DFT results

## MnP-type NiSi (Pnma, No. 62), v$_{Ni}$-Zn$_{Ni}$ pair, at the lowest point of the migration energy curve
r2SCAN results
remark: a rival form or path lies close; not checked against measurements
lowest principal value of the elastic dipole (positive if it expands the crystal): -0.8 eV
middle principal value of the elastic dipole (positive if it expands the crystal): 1.0 eV
highest principal value of the elastic dipole (positive if it expands the crystal): 3.2 eV

## amorphous In-Ga-Zn-O (In:Ga:Zn = 2:2:1), O atom (bonded to 2 In and 1 Ga; 1.80 Å from the defect) at interstitial H (charge +1; as a hydroxyl; nearest metals Zn at 2.5 Å, Zn at 2.6 Å, Ga at 2.7 Å, In at 2.7 Å and In at 2.9 Å)
LAK on r²SCAN geometries results
remark: such values missed their lab check; a learned potential made the glass
quadrupole coupling C_Q of ¹⁷O: -3.72 MHz

## Si (Fd-3m, No. 227), interstitial Ag at the intrinsic stacking fault on (111), charge state +1, relative to its most stable bulk site
PBEsol on rescaled r²SCAN geometries (VASP) results
remark: not checked against measurements
site energy (1.6 Å from the fault's middle, beside 6 Si): -0.217 eV

## α-quartz SiO2 (P3221), interstitial Fe, net spin 3 μB at charge +1 and 4 μB at charge 0, in a metastable form at charge +1
DD-r²SCAN results
mass-weighted displacement ΔQ between the charge states (+1/0): 14.66 amu^½ Å
largest displacement of an atom between the charge states (+1/0): 1.53 Å

## gas-phase reaction Zr(nPr)(OMe)3 → ZrH(OMe)3 + propene
PBE0-D3(BJ) results
remark: not checked against measurements
activation enthalpy at 298 K (one step): 126.4 kJ/mol
activation entropy at 298 K and 1 bar (one step): -12 J/(mol K)

## Cl-atom loss on electron ionization of gaseous SnCl$_{4}$(PH$_{3}$) (products: SnCl$_{3}$(PH$_{3}$)⁺ + Cl + 2 e⁻)
B2GP-PLYP-D3(BJ)//ωB97X-D3(BJ) results
remark: not checked against measurements
thermochemical threshold energy at 0 K: 10.30 eV

## intermediate of the gas-phase protolysis Pt(MeCp)(CH3)3 + HI → Pt(MeCp)(CH3)2I + CH4, singlet spin state, no reacting bonds other than Pt–C (old) and H–C (new)
ωB97M-V//ωB97X-D3(BJ) results
remark: not checked against measurements
enthalpy at 298 K relative to the separated reactants: 71.1 kJ/mol

## gas-phase dissociative ionization e⁻ + IrCp(C2H4) → IrCp + C2H4⁺ + 2 e⁻
ωB97M-V//ωB97X-D3(BJ) results
remark: not checked against measurements; unsure, as CCSD(T) disagrees
thermochemical threshold energy at 0 K: 13.07 eV

## ZrSiO4 (I41/amd), Br on O's site
DD-RSH-CAM results
distance from the Br atom to its nearest neighbour, Si (charge +1): 2.16 Å
displacement of the Br atom from the lattice site (charge +1): 0.35 Å
distance from the Br atom to its nearest neighbour, Zr (charge -1): 2.47 Å
displacement of the Br atom from the lattice site (charge -1): 0.30 Å

## hydrogenated amorphous silicon-carbon alloy (a-SiC:H) with 42 at.% H (model composition Si$_{40}$C$_{44}$H$_{60}$), one Xe atom, at the minimum-energy site of one simulation cell, centre 2.2 Å from the closest atom of the guest-free glass, closest contact Xe···H = 2.53 Å
rev-vdW-DF2 on r²SCAN+rVV10 geometries results
remark: not checked against measurements; the glass is a bond-switching model
solution energy (from the free gas, negative if bound): 0.68 eV

## ordered Sc$_{0.125}$Al$_{0.875}$N (Cm, No. 8), C$_{Al}$, ordered compound, not a random alloy, Wyckoff site 2a, 4 × N at d$_{avg}$ = 1.91 Å
DD-RSH-CAM results
remark: a charge may not be stable; this method missed its lab check
lowest stable charge: -3 e

## HF on Si-terminated C54-TiSi$_{2}$(111)
r²SCAN+rVV10//rev-vdW-DF2 results
remark: the same calculation in rev-vdW-DF2 missed its lab check on binding energies
harmonic free energy of adsorption at 10 Pa (200 °C): 0.69 eV
harmonic free energy of adsorption at 10 Pa (300 °C): 0.88 eV
harmonic free energy of adsorption at 10 Pa (400 °C): 1.06 eV